Calculated properties

At the LC-ωPBE level, silicon dangling bond with two Si neighbors and one O neighbor, near the interface between Si(001) and HfO2 (0.6 Å into the Si from interface 2, the lower (001) face of Si against HfO2, total charge 0, reaction: Si• + NH3 → Si-NH2 + H) (remark: one path at one site in one model; the bonds that change differ from those named; the released atom ends up bonded, not free; not checked against measurements) shows an energy of the transition state with respect to the neutral dangling bond plus free NH3 of 0.69 eV and an energy change from the isolated neutral dangling bond and gaseous NH3 to the final state of 0.00 eV.

At the HSE06 level, silicon dangling bond with two N neighbors and one O neighbor, near the interface between Si(001) and Si2N2O (3.4 Å into the amorphous Si2N2O from interface 2, total charge 0, reaction: Si• + NH3 → Si-NH2 + H) (remark: one path at one site in one model; the bonds that change differ from those named; the released atom ends up bonded, not free; an end point may not be fully relaxed; not checked against measurements) shows an energy of the transition state with respect to the neutral dangling bond plus free NH3 of 1.87 eV.